DFT results

ZrBa$_{2}$Se$_{4}$ (P2$_{1}$/m)
functional: r2SCAN+rVV10
effective mass of holes in the b direction: 0.51 m_0
effective mass of holes in a direction inclined at 2° to [10$\bar{1}$]: 2.9 m_0
effective mass of holes in a direction inclined at 11° to [101]: 4.4 m_0

Co$_{2}$HoB$_{2}$ (I4/mmm)
functional: r²SCAN
Drude plasma energy ħΩ_p: 4.47 eV
rms electron group velocity at E$_{F}$: 5.60 ×10⁵ m/s
electrical resistivity times electron MFP: 14.1 ×10⁻¹⁶ Ω m²
min. plasma freq.: 3.99 eV
largest principal value of ω$_{p}$: 5.31 eV
ρλ along the most favorable axis: 9.74 ×10⁻¹⁶ Ω m²

ordered LaMg$_{0.5}$Zn$_{1.5}$Ge$_{2}$ (P$\bar{4}$m2)
functional: r²SCAN
worst-axis resistivity scaling figure of merit ρ$_{0}$ × λ: 62.2 ×10⁻¹⁶ Ω m²

Ga$_{5}$CuTe$_{8}$ (C2)
functional: r2SCAN+rVV10 shifted to the HSE06 gap
static index of refraction (electronic only): 3.16
ε$_{∞}$: 9.99
index of refraction at 589 nm: 3.97
optical anisotropy Δn in the long-wavelength limit: 0.042
optical anisotropy Δn (589 nm): 0.166
direct absorption onset at α = 1 μm⁻¹: 1.54 eV

SnPdTm (P$\bar{6}$2m)
functional: r²SCAN
σ$_{abs}$/V for a small spherical nanoparticle in water at λ = 400–700 nm: 15 μm²/μm³
σ$_{abs}$/V for a small spherical nanoparticle in water at λ = 700–1350 nm: 3.0 μm²/μm³

Ca2NiRhSi2 (P-4m2)
functional: r²SCAN
mean atoms-in-molecules (AIM) charge on Ca: 1.32 e
mean atoms-in-molecules (AIM) charge on Ni: -0.40 e
mean atoms-in-molecules (AIM) charge on Rh: -1.23 e
mean atoms-in-molecules (AIM) charge on Si: -0.51 e

Nb$_{3}$MnS$_{6}$ (P6$_{3}$22)
functional: r²SCAN
remark: metallic, and in good metals electrons carry most of the heat
PBEsol Wiedemann-Franz electronic thermal conductivity κ$_{el}$ at 300 K: 8.3 W m-1 K-1
B/G: 1.45
speed of sound (longitudinal): 5.53 km s⁻¹
shear-wave speed c$_{s}$: 3.31 km s⁻¹
average elastic wave velocity v$_{m}$: 3.66 km s⁻¹
Debye temperature θ$_{D}$: 413 K
κ$_{L}$,min: 0.97 W m-1 K-1

C7H9NO2S (P1)
functional: r2SCAN+rVV10
avg. Bader vol. (C): 10.7 Å3
avg. Bader vol. (H): 5.9 Å3
avg. Bader vol. (O): 16.8 Å3
avg. Bader vol. (N): 16.9 Å3
avg. Bader vol. (S): 5.5 Å3